| crystal | symmetry | system | measured | theory | remark | electron effective mass [electron masses] |
|---|---|---|---|---|---|---|
| AgAlSnS4 | C2 | - | - | DFT (PBEsol) | - | 0.25 |
| TiMnO4 | P21/c | - | - | DFT (r2SCAN) | - | 0.62 |
| orthorhombic AtBr3Si | Pmn21, #31 | - | - | rev-vdW-DF2 | - | 0.62 |
| monoclinic Br2ClCs2Hg2I3 | Pm, #6 | uniaxial strain ∥ [001]: -1.6% | - | hybrid DFT (HSE06) | doubtful: it relaxed to a cell whose proportions differ from the given one's by over 8% | 0.53 |
| C2H4O2SSe | Pc | at 3 GPa | - | HSE06+D3(BJ) | - | 0.86 |
| monoclinic C | C2/m, #12 | uniaxial strain ∥ [100]: -1% | unstrained C (diamond, Fd-3m): electron mass 0.386 m_e (single crystal, conductivity, time-resolved cyclotron resonance) | DFT (PBEsol) | - | 0.44 |
| orthorhombic PbSTe2Zn2 | Imm2, #44 | - | - | DFT (PBEsol) | doubtful | 0.27 |
| HfZrTiO6 | P3m1 | - | - | DFT (r2SCAN) | - | 2.14 |